According to r2SCAN on HSE06 geometries, Ga on Zn's site next to interstitial O in InGaZnO4 (space group P2/m) (Ga and Zn ordered in rows, charge 0, spin 1/2, about C1 symmetry) (remark: this charge is never the stable one) has a spin population summed over all Ga atoms of -0.01 electrons, a spin population summed over all In atoms of 0.00 electrons, a spin population summed over all O atoms of 0.99 electrons and a spin population summed over all Zn atoms of 0.02 electrons.